DFT results

Formula & Space group & System & Method & Result \\
\hline
Cs$_{2}$Rb$_{2}$OAt$_{2}$ (100) & No. 139 & 11.3-Å-thick slab & hybrid DFT (HSE06) & mean nearest-neighbour distance 3.061 Å; z$_{max}$ − z$_{min}$ of the slab's atomic positions 8.912 Å; shortest interatomic distance d$_{min}$ 2.673 Å \\
CuCo2As2O8 & P-1 & (001) surface, 18.7 Å film & hybrid DFT (HSE06) & mean nearest-neighbour distance 1.745 Å; z$_{max}$ − z$_{min}$ of the slab's atomic positions 17.38 Å; shortest interatomic distance d$_{min}$ 1.660 Å \\
monoclinic Pb4 S1 Se1 Te2 & C2/m, No. 12 & (010) surface plane, 11.0 Å thick & DFT (r2SCAN) & mean nearest-neighbour distance 2.946 Å; z$_{max}$ − z$_{min}$ of the slab's atomic positions 9.174 Å; shortest interatomic distance d$_{min}$ 2.815 Å \\
ScCoBN (100) & No. 129 & 9.9-Å-thick slab & DFT (r2SCAN) & mean nearest-neighbour distance 1.773 Å; z$_{max}$ − z$_{min}$ of the slab's atomic positions 8.471 Å; shortest interatomic distance d$_{min}$ 1.412 Å \\
Cu$_{2}$GeSSe$_{2}$ (100) & No. 36 & 17.3-Å-thick slab & hybrid DFT (HSE06) & mean nearest-neighbour distance 2.301 Å; z$_{max}$ − z$_{min}$ of the slab's atomic positions 15.67 Å; shortest interatomic distance d$_{min}$ 2.255 Å \\
Ti2CuAl3 & P63/mmc & (10-10) surface, 8.9 Å film & DFT (r2SCAN) & mean nearest-neighbour distance 2.587 Å; z$_{max}$ − z$_{min}$ of the slab's atomic positions 7.732 Å; shortest interatomic distance d$_{min}$ 2.451 Å \\
Pt$_{5}$NiGe$_{3}$ (010) & No. 38 & 11.5-Å-thick slab & DFT (r2SCAN) & mean nearest-neighbour distance 2.440 Å; z$_{max}$ − z$_{min}$ of the slab's atomic positions 9.651 Å; shortest interatomic distance d$_{min}$ 2.335 Å \\
BaAs3 & P21/c & (100) surface, 12.9 Å film & DFT (r2SCAN) & mean nearest-neighbour distance 2.651 Å; z$_{max}$ − z$_{min}$ of the slab's atomic positions 11.16 Å; shortest interatomic distance d$_{min}$ 2.416 Å \\
In$_{5}$AsSb$_{4}$ (100) & No. 44 & 9.1-Å-thick slab & DFT (r2SCAN) & mean nearest-neighbour distance 2.749 Å; z$_{max}$ − z$_{min}$ of the slab's atomic positions 7.588 Å; shortest interatomic distance d$_{min}$ 2.622 Å \\
Y$_{2}$GaTe (001) & No. 63 & 10.3-Å-thick slab & DFT (r2SCAN) & mean nearest-neighbour distance 2.915 Å; z$_{max}$ − z$_{min}$ of the slab's atomic positions 8.832 Å; shortest interatomic distance d$_{min}$ 2.625 Å \\
NaBaAgSnSe4 & I-4 & (100) surface, 11.1 Å film & hybrid DFT (HSE06) & mean nearest-neighbour distance 2.682 Å; z$_{max}$ − z$_{min}$ of the slab's atomic positions 10.64 Å; shortest interatomic distance d$_{min}$ 2.487 Å \\
SnGe$_{4}$Se$_{4}$Te (11-20) & No. 160 & 8.0-Å-thick slab & hybrid DFT (HSE06) & mean nearest-neighbour distance 2.608 Å; z$_{max}$ − z$_{min}$ of the slab's atomic positions 6.385 Å; shortest interatomic distance d$_{min}$ 2.492 Å \\
MgLaYAg & P4mm & (110) surface, 7.9 Å film & DFT (r2SCAN) & mean nearest-neighbour distance 3.127 Å; z$_{max}$ − z$_{min}$ of the slab's atomic positions 5.405 Å; shortest interatomic distance d$_{min}$ 2.972 Å \\
TiSnSSe3 & Pm & sheet, 1 layer & r2SCAN+D3(BJ) & mean nearest-neighbour distance 2.550 Å; thickness between the outermost atoms 3.140 Å; a 3.608 Å; lattice constant b 6.496 Å \\
SrCo$_{2}$Ga$_{2}$ (100) & No. 139 & 8.3-Å-thick slab & DFT (r2SCAN) & mean nearest-neighbour distance 2.489 Å; z$_{max}$ − z$_{min}$ of the slab's atomic positions 6.805 Å; shortest interatomic distance d$_{min}$ 2.341 Å \\
Pd8GaTe2 & P-1 & (010) surface, 12.0 Å film & DFT (r2SCAN) & mean nearest-neighbour distance 2.573 Å; z$_{max}$ − z$_{min}$ of the slab's atomic positions 10.32 Å; shortest interatomic distance d$_{min}$ 2.399 Å \\
Zr4NiP & P4/mcc & (101) surface, 4.1 Å film & DFT (r2SCAN) & mean nearest-neighbour distance 2.606 Å; z$_{max}$ − z$_{min}$ of the slab's atomic positions 2.622 Å; shortest interatomic distance d$_{min}$ 2.403 Å \\
InGaSe$_{2}$ & No. 44 & sheet, 2 ML & HSE06+D3 & mean nearest-neighbour distance 2.505 Å; thickness between the outermost atoms 13.61 Å; average layer spacing d$_{avg}$ 8.445 Å \\
Fr$_{2}$Se (110) & No. 225 & 6.0-Å-thick slab & hybrid DFT (HSE06) & mean nearest-neighbour distance 3.537 Å; z$_{max}$ − z$_{min}$ of the slab's atomic positions 3.277 Å; shortest interatomic distance d$_{min}$ 3.537 Å \\
SrCaInN (110) & No. 63 & 10.6-Å-thick slab & DFT (r2SCAN) & mean nearest-neighbour distance 2.521 Å; z$_{max}$ − z$_{min}$ of the slab's atomic positions 9.396 Å; shortest interatomic distance d$_{min}$ 2.253 Å \\
HfAuCuIn (110) & No. 216 & 9.2-Å-thick slab & DFT (r2SCAN) & mean nearest-neighbour distance 2.771 Å; z$_{max}$ − z$_{min}$ of the slab's atomic positions 7.570 Å; shortest interatomic distance d$_{min}$ 2.701 Å \\
ScMo$_{2}$Al$_{4}$ (101) & No. 139 & 12.3-Å-thick slab & DFT (r2SCAN) & mean nearest-neighbour distance 2.621 Å; z$_{max}$ − z$_{min}$ of the slab's atomic positions 10.84 Å; shortest interatomic distance d$_{min}$ 2.457 Å \\
TaNbWMo3 & P21/m & (100) surface, 13.5 Å film & DFT (r2SCAN) & mean nearest-neighbour distance 2.713 Å; z$_{max}$ − z$_{min}$ of the slab's atomic positions 11.35 Å; shortest interatomic distance d$_{min}$ 2.674 Å \\
VCu$_{2}$ (110) & No. 139 & 8.8-Å-thick slab & DFT (r2SCAN) & mean nearest-neighbour distance 2.476 Å; z$_{max}$ − z$_{min}$ of the slab's atomic positions 7.039 Å; shortest interatomic distance d$_{min}$ 2.399 Å \\